According to r2SCAN, W at the Σ5 (310)[001] symmetric tilt grain boundary in fcc Ir (one solute atom per 0.94 nm²) (remark: only its sign was checked against measurements) has a Rice-Wang strengthening energy per solute atom (positive = strengthening, negative = embrittling), solute in its most stable site on either fracture surface of 0.01 eV and a Δ(2γ_int), solute at its most stable site on either fracture surface of 0.00 J m-2.